Simulation summary

Formula; Space group; System; Functional; Result
La2 Mg1 O6 Si1; No. 123; -; SevenNet-l3i5 (machine-learned potential); "elastic constant C44 96.82 GPa; Poisson's ratio (Hill average) 0.263; longitudinal speed of sound in a polycrystal 7.056 km/s; transverse speed of sound in a polycrystal 4.000 km/s; elastic Debye temperature 589.7 K"
Ca4CI4; I4/mmm; at 3 GPa; r2SCAN meta-GGA; volume 27.8 Å³ per atom
B1 Cr2 Fe1 Nb3; No. 227; -; GGA-PBE; formation energy -0.07 eV per atom
MnFeAlSb; P21; -; GGA-PBE; "lattice constant a 4.872 Å; lattice constant b 4.940 Å; lattice constant c 4.912 Å; density 7.291 g/cm³; mean distance to the nearest neighbour 2.516 Å; β of the conventional cell 90.04 °"
Al1 Ga1 N1 P1; No. 160; -; DFT-LDA; volume 15.1 Å³ per atom
Zn2Cd4SeTe5; Pmm2; -; PET-MAD-S 1.6 (machine-learned potential); "shear modulus (Hill average) 17.10 GPa; Young's modulus (Hill average) 45.20 GPa; Poisson's ratio (Hill average) 0.321; longitudinal speed of sound in a polycrystal 3.393 km/s; transverse speed of sound in a polycrystal 1.741 km/s; elastic Debye temperature 183.2 K"
Nb1 O5 Ta1; No. 31; (010)-plane biaxial strain: +1.5%; GGA-PBEsol; volume 14.2 Å³ per atom
H6 Mg2 Os1; No. 225; (111) plane strained biaxially by +3%, remaining dimensions unchanged; GGA-PBEsol; static dielectric constant 20.3